Computed values

formula  space group  system  theory  reflectance at 589 nm [%]  refractive index at 589 nm  extinction coefficient at 589 nm  refractive index at 193 nm  extinction coefficient at 193 nm
Ga2Ca3O6  I4/mmm  uniaxial [100] strain of +2%  GW (G₀W₀@PBE)  9.448  1.887  0.000  2.185  0.239
Al3TaTi2  Cmmm  uniaxial [100] strain of -3.6%  r2SCAN  50.21  2.977  2.846  2.134  2.462
AuSc2  I4/mmm  -  MS1  52.83  1.584  2.599  1.760  2.320
Ag3C  P6322  -  r2SCAN  46.66  2.728  2.561  1.297  1.504